* wurtzite-phase AlN(0001) layer between two aluminum (111) contacts held at the same potential, 6-cation-plane slab, fcc Al epitaxially strained to the slab, atomically abrupt contacts, no domain walls: LDA on r2SCAN+rVV10 geometries (remark: not checked against measurements; the film is so thin that its interfaces distort its middle; an electrode reconstructed) electric field across the film thickness (negative when opposing the polarisation) 0.6 MV/cm
* a shorted capacitor of polar (Pca21) Hf0.5Zr0.5O2 (001) between Mo(110) electrodes, 8 cation planes thick, ordered alloy, bcc Mo strained to fit the film, abrupt single-domain model, polarization counted from cubic fluorite, with Y in place of all the outermost cations and 1/2 O removed for each outermost cation at its top interface, polarized toward the top interface: r2SCAN+rVV10 (remark: not checked against measurements) electric field across the film thickness (negative when opposing the polarisation) -3.5 MV/cm
* a shorted capacitor of polar (Pca21) ZrO2 (001) between Mo(110) electrodes, 6 cation planes thick, bcc Mo strained to fit the film, abrupt single-domain model, polarization counted from cubic fluorite: LDA on r2SCAN+rVV10 geometries (remark: not checked against measurements; the film is so thin that its interfaces distort its middle) electric field across the film thickness (negative when opposing the polarisation) -0.8 MV/cm
* a shorted capacitor of polar (Pca21) Hf0.5Zr0.5O2 (001) between Nb-ended NbN(111) electrodes, 8 cation planes thick, ordered alloy, rock-salt NbN strained to fit the film, abrupt single-domain model, polarization counted from cubic fluorite: PBEsol on r2SCAN+rVV10 geometries (remark: not checked against measurements; an electrode reconstructed; a band edge may be pinned at the Fermi level) electric field across the film thickness (negative when opposing the polarisation) -2.8 MV/cm